## PtSnS (platinum tin sulfide) (#29)
HSE06 with spin-orbit coupling results
calculated energy gap: 1.03 eV

## LaCoGe$_2$ (lanthanum cobalt germanide) (#166)
DFT-r2SCAN results
calculated energy gap: 0.00 eV

## CaBe$_2$As$_2$ (calcium beryllium arsenide) (#164)
GW (G0W0@r²SCAN) results
calculated energy gap: 1.71 eV

## sodium sulfocyanate (#160)
DFT-r2SCAN results
calculated energy gap: 4.16 eV